First-principles data

According to DFT (r2SCAN), sigma-5 (310)[001] symmetric tilt grain boundary in fcc Rh with Ti impurity (solute replacing Rh at 1.8 Å from the GB plane, coverage of 1 atom per 0.91 nm²) (remark: this method missed its lab check) has an E_seg vs. substitutional solute in bulk Rh (E_seg < 0: segregation favored) of 0.05 eV. According to transition-state theory on r2SCAN+rVV10 (no better than guessing on published processes), the initial uptake of HfCl4 after the inhibitor iodoethane (100 Pa; a full layer wherever it stays) on pair of bare Ru(0001) and, as its reference, amorphous HfO₂ with 6.7 OH/nm² (precursor pressure of 10 Pa) (remark: this method missed its lab check on sticking probabilities; first steps on ideal surfaces, not a film's selectivity; one patch of a glass that a learned potential made; this approach missed its lab check on selectivity; uptake on HfO2 may be too high; uptake on Ru(0001) may be too high) has a log10[uptake rate on Ru(0001) / uptake rate on HfO₂] at 150 °C of -10.1.